{"compound": "Rh3NiZn4", "space_group": "No. 123", "system": "Ga dopant on a Zn site (14-fold site), 25% Ga", "method": "GGA-PBEsol", "density of states within about 0.4 eV of the Fermi level [states/eV per atom]": 0.490}
{"compound": "Ca2Zn3GaGe4", "space_group": "No. 115", "system": "neutral C at an interstitial site, 30-atom cell", "method": "optPBE-vdW", "density of states within about 0.4 eV of the Fermi level [states/eV per atom]": 0.245}
{"compound": "K2NH5", "space_group": "Cm", "method": "GGA-PBEsol", "bulk modulus [GPa]": 13}
{"compound": "TeAsCl", "space_group": "No. 186", "system": "ultrathin sheet, 5 layers", "method": "HSE06+D3(BJ)", "calculated band gap [eV]": 0.0}
{"compound": "(101)-oriented Ru2IrSi3 surface", "space_group": "No. 123", "system": "5.6 Å film", "method": "PBEsol+DMFT", "calculated band gap [eV]": 0.0}
{"compound": "(11-20)-oriented IrCo2Pt surface", "space_group": "No. 166", "system": "5.3 Å film", "method": "SOGGA", "density of states within about 0.2 eV of the Fermi level [states/eV per atom]": 1.508, "spin polarisation near the Fermi level [%]": -31.41, "largest spin moment on one atom [μB]": 1.997}
{"compound": "Ca3Ga2O6", "space_group": "No. 139", "method": "HSE", "volume [Å³ per atom]": 12}
{"compound": "HfSn4S2Se8", "space_group": "P3m1", "system": "Pb substituting for Sn (site 2 of 4), 1 in 12", "method": "r²SCAN+rVV10", "lattice constant a [Å]": 3.788, "lattice constant c [Å]": 30.81, "mean distance from the doped site to its 6 nearest neighbours [Å]": 2.782, "change in volume per atom [%]": 0.379}
{"compound": "SiO2 (silicon(IV) oxide)", "space_group": "No. 12", "system": "Ga dopant on a Si site (site 2 of 3), 1 in 12", "method": "HSE", "remark": "doubtful: it includes the strain energy of another functional's geometry", "substitution energy [eV]": 6.8}
{"compound": "Ca2Pd3Sb", "space_group": "P63/mmc", "system": "In substituting for Sb, 1 in 6", "method": "r²SCAN", "density of states within about 0.4 eV of the Fermi level [states/eV per atom]": 0.458}
{"compound": "Cr3Si-type Nb3Pt", "system": "Ga dopant on a Nb site, 1 in 24", "method": "r²SCAN+SOC", "density of states within about 0.4 eV of the Fermi level [states/eV per atom]": 0.908}
{"compound": "(100)-oriented Na2CdTiO4 surface", "space_group": "No. 82", "system": "12.7 Å film", "method": "MACE-MPA-0 (machine-learned potential)", "surface energy [J/m²]": 0.9}
{"compound": "Mg2V2O7 (magnesium pyrovanadate)", "space_group": "No. 15", "system": "neutral missing O atom (site 3 of 4), 44-atom cell, from the pure elements", "method": "GGA-PBEsol", "formation energy [eV]": 5.8}
{"compound": "GaAl4P4As", "space_group": "Cm", "system": "(010) surface, 5.8 Å film", "method": "LAK", "ionization potential [eV]": 5.8}
{"compound": "Au4Ag", "space_group": "I4/mmm", "system": "Mg substituting for Ag, 1 in 5", "method": "r²SCAN", "mean distance from the doped site to its 12 nearest neighbours [Å]": 2.889, "change in volume per atom [%]": -0.046}
{"compound": "CsNaSe", "space_group": "No. 129", "system": "Cd dopant on a Na site, 1 in 8", "method": "r²SCAN", "substitution energy [eV]": 2.1}
{"compound": "Hf3Pd2Al3", "space_group": "P-62m", "method": "PET-OMAD-S (machine-learned potential)", "volume [Å³ per atom]": 18}
{"compound": "Ag3Cu3Al", "space_group": "No. 160", "system": "In dopant on an Ag site (site 3 of 3), 1 in 12", "method": "LDA", "remark": "doubtful: it includes the strain energy of another functional's geometry", "substitution energy [eV]": -0.2}
{"compound": "geikielite (magnesium titanium trioxide)", "space_group": "No. 148", "system": "Ir dopant on a Mg site, 1 in 8", "method": "DD-r²SCANH", "calculated widest gap near the Fermi level [eV]": 2.488, "calculated gap between filled and empty levels [eV]": 0.000, "net spin moment of the cell [μB]": 1, "largest spin moment on one atom [μB]": 0.256, "measured": "undoped MgTiO3 (R-3): band gap 3.7 eV (298 K)"}
{"compound": "(110)-oriented Ba2LaRhO6 surface", "space_group": "No. 225", "system": "12.0 Å film", "method": "r²SCAN", "work function [eV]": 3.9}
{"compound": "(001)-oriented BaCa2Sn surface", "space_group": "No. 63", "system": "13.5 Å film", "method": "GGA-PBEsol", "density of states within about 0.2 eV of the Fermi level [states/eV per atom]": 1.058}
{"compound": "Mg2Pt3Ga2", "space_group": "R-3m", "system": "neutral C interstitial, 28-atom cell", "method": "vdW-DF", "density of states within about 0.4 eV of the Fermi level [states/eV per atom]": 0.294}
{"compound": "(110)-oriented Ir5CuAl4 surface", "space_group": "No. 123", "system": "8.4 Å film", "method": "GGA-PBEsol", "surface energy [J/m²]": 2.4}
{"compound": "Li2Ta2Se3S", "space_group": "P3m1", "system": "P substituting for Se (site 3 of 3), 1 in 12", "method": "PET-OMAD-S (machine-learned potential)", "substitution energy [eV]": 0.5}
{"compound": "YAg6Al4", "space_group": "P-6m2", "system": "Au substituting for Ag (11-fold site), 1 in 18", "method": "HSE", "density of states within about 0.4 eV of the Fermi level [states/eV per atom]": 0.292}
{"compound": "Co4PdNi", "space_group": "No. 187", "method": "r²SCAN", "net magnetic moment [μB per atom]": 1.4}
{"compound": "LaHfCo10", "space_group": "No. 47", "method": "GGA-PBEsol", "density of states within about 0.4 eV of the Fermi level [states/eV per atom]": 1.407, "spin polarisation near the Fermi level [%]": -61.73, "largest spin moment on one atom [μB]": 1.483}
{"compound": "HfNi4Al3", "space_group": "No. 166", "system": "Zn dopant on an Al site (8-fold site), 1 in 12", "method": "SOGGA", "remark": "doubtful: it includes the strain energy of another functional's geometry", "substitution energy [eV]": 0.8}
{"compound": "Fe3Co4", "space_group": "R-3m", "system": "Cu substituting for Co (site 2 of 2), 1 in 16", "method": "GGA-PBEsol", "density of states within about 0.4 eV of the Fermi level [states/eV per atom]": 0.846, "spin polarisation near the Fermi level [%]": -54.13, "net spin moment of the cell [μB]": 57.2, "largest spin moment on one atom [μB]": 2.729}
{"compound": "SrMgZn2Si2", "space_group": "No. 12", "method": "GGA-PBEsol", "density of states within about 0.4 eV of the Fermi level [states/eV per atom]": 0.217}
{"compound": "(110)-oriented Ti3W2Zn surface", "space_group": "No. 123", "system": "9.0 Å film", "method": "GGA-PBEsol", "calculated band gap [eV]": 0.0}
{"compound": "MgTl2SiTe2Se2", "space_group": "No. 5", "method": "HSE", "bulk modulus [GPa]": 16}